amorphous AlOF, ligand transfer F* + Ga(CH3)3 → CH3* + GaF(CH3)2, which hands CH3 to a top Al atom (originally bonded to 4 F and 2 O), 1.39 nm² cell; ωB97M-V//r²SCAN+rVV10 (remark: not checked against measurements; one site of one small amorphous model; the starting site has a lower form); energy of the deepest minimum found relative to the separated reactants -1.62 eV
fluorinated anatase TiO2(101) with an F coverage of 10.3 nm⁻², ligand transfer F* + AlCl(CH3)2 → CH3* + AlFCl(CH3), which hands CH3 to a top Ti atom (originally bonded to 4 O and 2 F), surface unit cell of 1.16 nm²; r²SCAN+rVV10 (remark: not checked against measurements); energy of the deepest minimum found relative to the separated reactants -0.98 eV; reaction energy from the most strongly bound state found to the separated products 0.97 eV
fluorinated β-Ga2O3 (010) surface with an F coverage of 11.6 nm⁻², ligand transfer F* + SiCl2(CH3)2 → Cl* + SiFCl(CH3)2, which hands Cl to a top Ga atom (originally bonded to 3 F and 2 O), surface unit cell of 1.37 nm²; RPBE//r²SCAN+rVV10 (remark: not checked against measurements; the surface is metastable, as it has a lower form); energy of the deepest minimum found relative to the separated reactants -0.49 eV
5-coordinated surface site of ScF3 (100), ligand transfer F* + SiBr4 → Br* + SiFBr3, which hands Br to a top Sc atom (originally bonded to 5 F), surface unit cell of 1.62 nm²; rev-vdW-DF2//r²SCAN+rVV10 (remark: not checked against measurements); energy of the deepest minimum found relative to the separated reactants -1.02 eV; reaction energy from the most strongly bound state found to the separated products 0.62 eV